Simulation summary

According to PET-MAD-S 1.6 (machine-learned potential), the (110) HgAg2GeS2Se2 surface [Fmm2, no. 42] (11.5 Å film) has a surface formation energy of 0.41 J/m2.
At the r2SCAN+D3(BJ)-ATM+SOC level, the (110) NbTa2ZrN4 surface [P4mm, no. 99] (11.0 Å film) (remark: doubtful: it includes the strain energy of another functional's geometry) shows a surface formation energy of 1.60 J/m2.
At the HSE level, a neutral titanium-on-zirconium antisite defect (Ti_Zr) (8-fold site) in ordered Zr0.75Ti0.25O2 [I-42m, no. 121] (24-atom cell, from the pure elements) (remark: doubtful: it includes the strain energy of another functional's geometry) shows a ΔE_f of 2.64 eV.
At the WC level, CaN6 [Fddd, no. 70] shows a calculated band gap E_g of 3.18 eV.
According to GGA-PBEsol, BaCu4P2 [C2/m] has a formation enthalpy of -0.45 eV per atom.
At the r²SCAN level, V5TaC6 [C2/m, no. 12] shows a lattice parameter a of 5.158 Å, a unit-cell edge length b of 8.936 Å and a unit-cell parameter c of 5.151 Å.
At the mTASK level, WTi2CaO8 [C2/m, no. 12] shows a calculated band gap E_g of 3.07 eV.
According to r²SCAN, Pd3WTi2Ge3 [Amm2, no. 38] has a lattice parameter a of 3.767 Å, a unit-cell edge length b of 11.20 Å and a unit-cell parameter c of 6.560 Å.